Computed values

With PBEsol, we obtain for KLaTiNbO6 (F-43m) (at 2.5 GPa) an a of 7.857 Å, a D_calc of 5.679 g cm⁻³, an average nearest-neighbour interatomic distance of 2.120 Å and a mean distance d_avg of the 6 nearest atoms from the Ti site of 1.953 Å.
With HSE06@PBE, we obtain for ordered Sn0.5Ge0.5S (Pmn2_1) a calculated smallest valence-to-conduction band gap at the same k-point of 1.679 eV.